Calculated properties

formula; symmetry; system; method; remark; result
layered perovskite Sr2TiO4(001) surface; -; slab thickness = 12.5 Å; TPSS; doubtful: it includes the strain energy of another functional's geometry; surface energy 0.6 J/m²
Ir5ZnAl4(101) surface; P4/mmm; slab thickness = 11.7 Å; HSE; -; density of states within about 0.2 eV of the Fermi level 0.204 states/eV per atom
GeSbTe3; -; Pb_{Sb} in a sheet, 1 out of 8; vdW-DF-cx; doubtful: it includes the strain energy of another functional's geometry; substitution energy 0.1 eV
Te2As2S; R-3m; sheet, 1 layer; r2SCAN+rVV10; -; mean electron effective mass 0.10 electron masses
Sc4C2SbTe; P-6m2; -; TM; doubtful: it includes the strain energy of another functional's geometry; formation energy -0.9 eV per atom
Sr2PtZn3Ge4; P-4m2; neutral Ge-on-Zn antisite (5-fold site), 30-atom cell, from the pure elements; SevenNet-0 (machine-learned potential); -; formation energy 0.2 eV
Ti2PBi; P63/mmc; neutral Bi_{P}, 32-atom supercell; LDA; -; density of states within about 0.4 eV of the Fermi level 0.558 states/eV per atom
Hf2CoSn; P21/m; -; HSE; -; density of states within about 0.2 eV of the Fermi level 0.517 states/eV per atom